DFT results

crystal & method & remark & result \\
\hline
isolated Hf adatom on H-covered Ru(0001) (1 ML H, fcc sites) & rev-vdW-DF2 & the same calculation in r2SCAN+rVV10 missed its lab check on barriers; the adatom is metastable, as it's lower once it enters or rearranges the surface; it may sink or react before it hops & hopping diffusion barrier in the easiest direction 0.540 eV \\
single Co adatom on the Mo(110) surface alloy with 25 at.% Pb in the outermost layer & RPBE & not checked against measurements; a lower route may have been missed; the adatom is metastable, as it's lower once it enters or rearranges the surface; the added element's arrangement is assumed & hopping diffusion barrier in the easiest direction 1.068 eV \\
single adsorbed titanium atom on (110)-oriented tungsten strained 3% in biaxial tension & r2SCAN+rVV10 & not checked against measurements & hopping diffusion barrier in the easiest direction 0.526 eV \\
single Pt atom adsorbed on monolayer 1T-PtSe$_{2}$ & HSE06//r2SCAN+rVV10 & the same calculation in r2SCAN+rVV10 missed its lab check on barriers & hopping diffusion barrier in the easiest direction 0.094 eV \\
single Si adatom on the Ir(110) surface & RPBE & the same calculation in r2SCAN+rVV10 missed its lab check on barriers & hopping diffusion barrier in the easiest direction 0.285 eV; hopping diffusion barrier in the second easiest direction 0.979 eV; barrier for exchange with a surface atom 0.922 eV \\
individual Pt adatom on a one-atom-thick Cu overlayer lattice-matched to its Pt(111) substrate & RPBE & not checked against measurements; the added element's arrangement is assumed & hopping diffusion barrier in the easiest direction 0.109 eV; barrier for exchange with a surface atom 0.519 eV \\
single Re atom adsorbed on monolayer 1T-HfS$_{2}$ & r2SCAN+rVV10 & this method missed its lab check on barriers; may depend on the cell and k-mesh & hopping diffusion barrier in the easiest direction 0.733 eV \\
single adsorbed manganese atom on (111)-oriented copper strained 3% in biaxial tension & RPBE & not checked against measurements & hopping diffusion barrier in the easiest direction 0.028 eV \\
single W adatom on the Ta(110) surface alloy with 25 at.% Ga in the outermost layer & r2SCAN+rVV10 & not checked against measurements; the added element's arrangement is assumed & hopping diffusion barrier in the easiest direction 1.548 eV; barrier for exchange with a surface atom 1.114 eV \\